compound; case; functional; remark; result
Si(111), with one F on each top Si atom, after adsorbing 3.5 F per nm²; 1.15 nm² cell; r2SCAN+rVV10; "a rebuilt layer, which a real surface needn't reach; from a provisional projection"; "mean ICOHP of the intact back bonds to Si before the modification (surface Si bonded to 1 F of the added atoms) -5.70 eV; mean ICOHP of the intact back bonds to Si after the modification (surface Si bonded to 1 F of the added atoms) -5.68 eV"
initially bare 4H-SiC(11-20), after adsorbing 14.9 S per nm²; 1.07 nm² cell; r2SCAN+rVV10; "a rebuilt layer, which a real surface needn't reach; from a provisional projection"; "mean ICOHP of the intact back bonds to Si before the modification (surface C bonded to 1 S of the added atoms) -8.77 eV; mean ICOHP of the intact back bonds to Si after the modification (surface C bonded to 1 S of the added atoms) -6.48 eV"